First-principles data

Formula; Case; Functional; Remark; Spin moment change Δms of the FM slab on coating [μB per molecule]
(0001) face of bare cobalt; ordered monolayer of the amine C6H7N (R-NH2 → RNH2*, R = phenyl), 1-molecule cell, 3.17 molecules/nm²; optB88-vdW on rev-vdW-DF2 geometries; "not checked against measurements; uncertain by about 0.2 μB"; -0.2